Crystal  Case  Theory  Remark  Thermochemical threshold energy at 0 K [eV]
the gas-phase dissociative ionization e⁻ + Si(OMe)3(OEt) → Si(OMe)2(OEt)⁺ + OCH3 + 2 e⁻  -  ωB97M-V//ωB97X-D3(BJ)  not checked against measurements  11.22
O⁻ formation from gaseous WOCl by electron-induced ion-pair dissociation, leaving WCl⁺  -  CCSD(T)//ωB97X-D3(BJ)  not checked against measurements; some of this molecule's thresholds have a large triples correction  14.14
the gas-phase ion-pair formation e⁻ + MnOBr → MnBr⁺ + O⁻ + e⁻  -  PBE0-D3(BJ)//ωB97X-D3(BJ)  not checked against measurements  10.31
gas-phase dissociative ionization e⁻ + Si(vinyl)4 → Si(vinyl)3⁺ + C2H3 + 2 e⁻  -  r2SCAN-D4//ωB97X-D3(BJ)  not checked against measurements  9.85
gas-phase dissociative electron attachment e⁻ + SeHPh → SeH + Ph⁻  -  PBE0-D3(BJ)//ωB97X-D3(BJ)  not checked against measurements  2.23
dissociation of an isolated ZnFCl molecule into ZnCl and F⁻ upon capture of a free electron  -  CCSD(T)//ωB97X-D3(BJ)  not checked against measurements  1.94
the gas-phase dissociative electron attachment e⁻ + SiF2Br → SiF2 + Br⁻  -  B2GP-PLYP-D3(BJ)//ωB97X-D3(BJ)  not checked against measurements  -1.30
dissociation of an isolated GaHI2 molecule into GaI2 and H⁻ upon capture of a free electron  -  ωB97M-V//ωB97X-D3(BJ)  not checked against measurements  2.27
gas-phase ion-pair process e⁻ + GeCl2(NH2)2 → GeCl2(NH2)⁺ + NH2⁻ + e⁻  -  B2GP-PLYP-D3(BJ)//ωB97X-D3(BJ)  not checked against measurements  10.61
H⁻ formation from gaseous CdH2 by electron-induced ion-pair dissociation, leaving CdH⁺  -  r2SCAN-D4//ωB97X-D3(BJ)  not checked against measurements  10.01
the gas-phase dissociative ionization e⁻ + TiCpMe → TiCp⁺ + CH3 + 2 e⁻  -  r2SCAN-D4//ωB97X-D3(BJ)  not checked against measurements  8.34
the gas-phase dissociative ionization e⁻ + Cu(acac)(NH3) → Cu(NH3) + acac⁺ (rearranged) + 2 e⁻  acac: acetylacetonato  B2GP-PLYP-D3(BJ)//ωB97X-D3(BJ)  not checked against measurements  12.55
the gas-phase ion-pair formation e⁻ + GaF3(NHMe2) → GaF2(NHMe2)⁺ + F⁻ + e⁻  -  ωB97M-V//ωB97X-D3(BJ)  not checked against measurements  9.13
the gas-phase dissociative electron attachment e⁻ + Ta(NtBu)(NEtMe)3 → Ta(NEtMe)3 + NtBu⁻  -  B2GP-PLYP-D3(BJ)//ωB97X-D3(BJ)  not checked against measurements  6.26
gas-phase dissociative electron attachment e⁻ + HMe-amd → CH3NHCNCH3⁻ + CH3  parent molecule: N,N'-dimethylacetamidine  ωB97M-V//ωB97X-D3(BJ)  not checked against measurements  2.94
the gas-phase dissociative ionization e⁻ + TiCl3(NSi2H6) → TiCl3⁺ + NSi2H6 + 2 e⁻  -  r2SCAN-D4//ωB97X-D3(BJ)  not checked against measurements  12.49